First-principles data

## HfO$_2$:Lu (Pca2₁, 6.25% cation-site substitution, 1.56% of O sites vacant for charge balance), Hf$_{30}$Lu$_2$O$_{63}$ SQS supercell, one configuration, matched to the polar phase's (001) plane at -2% biaxial strain, own lowest-energy orientation
r2SCAN results
remark: not checked against measurements
calculated bandgap energy (counting any defect levels): 3.93 eV

## HF(a) → F(a) + H(a) dissociation step on the Ir(100) facet
RPBE//rev-vdW-DF2 results
remark: not checked against measurements
ΔE$_r$ (each adsorbed species calculated separately): -0.15 eV